Simulation summary

According to HISS, chlorine substituting for oxygen in amorphous InGaZnO$_4$ generated with a cooling rate of 270 K/ps (at an O site originally bonded to Ga at 1.90 Å, Ga at 2.04 Å, In at 2.12 Å, In at 2.30 Å, Fermi level at the conduction band minimum, against ½Cl2 and ½O2) (remark: a learned potential made the glass; not checked against measurements; one site in one model) has a formation energy in charge state -1 of 3.69 eV.

According to HSE06 (relaxed in HSE06), one added water molecule (whole or as two hydroxyls) in amorphous In-Ga-Zn oxide (In:Ga:Zn = 1:3:6) (mean over sites beside voids, Fermi level at the conduction band minimum, against water vapour) (remark: a learned potential made the glass; not checked against measurements, and a related check on crystals missed; without dispersion) has a formation energy (charge 0, as two hydroxyls) of -0.99 eV and a formation energy (charge 0, as a whole molecule) of -0.54 eV.

At the optB88-vdW//rev-vdW-DF2 level, SiI$_2$CH$_2$CHCH$_2$ on the Si-terminated PtSi(011) surface (axes b < a < c) (remark: the same calculation in rev-vdW-DF2 missed its lab check) shows an energy of formation from CH$_4$(g), SiH$_4$(g), HI(g) and H$_2$(g) of -1.07 eV.

According to DD-PBE0, F_O in amorphous In-Ga-Zn-O (In:Ga:Zn = 1:4:1) (at an O site originally bonded to Ga at 1.88 Å, Ga at 1.89 Å, Ga at 2.00 Å, Fermi level at the conduction band minimum, against ½F2 and ½O2) (remark: a learned potential made the glass; not checked against measurements; one site in one model; may include the glass's own relaxation; the ion has left its site, so it's more like an interstitial near a neutral vacancy; includes a lasting rearrangement of the glass) has a formation energy in charge state -1 of 0.06 eV.

At the r2SCAN meta-GGA level, interstitial-type H defect near the boundary of non-crystalline HfO$_2$ on non-crystalline SiO$_2$ (0.8 Å into the amorphous SiO2 from interface 1, bonded to 1 O at charge +1, bonded to 1 Hf at charge -1, Fermi level at the VBM of amorphous HfO2, against H2 molecules) (remark: one site in one model; the H stays a proton, with its electrons on the stack's own atoms; not converged with the cell's size; not checked against measurements) shows a defect formation energy in charge state 0 of 1.90 eV.

At the r2SCAN+rVV10//rev-vdW-DF2 level, Ir(211) with adsorbed CCHCHC(C)CC (remark: the same calculation in rev-vdW-DF2 missed its lab check) shows an E$_f$ (vs. CH$_4$(g), H$_2$(g)) of 8.77 eV.

At the HSE06 hybrid DFT level, interstitial oxygen in amorphous indium gallium oxide (In:Ga = 2:1) (at a site where it rests at charge 0 as a peroxide ion, with O bonded to In at 2.15 Å, In at 2.15 Å, and O bonded to Ga at 1.93 Å, In at 2.30 Å, Fermi level at the conduction band minimum, against ½O2) (remark: a learned potential made the glass; not checked against measurements, and a related check on crystals missed; a single hole may be bound too weakly; one site in one model) shows a formation energy in charge state -1 of 1.22 eV.

At the r2SCAN meta-GGA level, interstitial oxygen in amorphous gallium zinc oxide (Ga:Zn = 2:1) (at a site where it rests at charge 0 as a peroxide ion, with O bonded to Ga at 1.94 Å, Ga at 1.96 Å, and O bonded to Ga at 1.89 Å, Zn at 2.33 Å, Fermi level at the conduction band minimum, against ½O2) (remark: a learned potential made the glass; not checked against measurements, and a related check on crystals missed; one site in one model; the holes would rather be in the valence band) shows a formation energy in charge state 0 of 0.86 eV.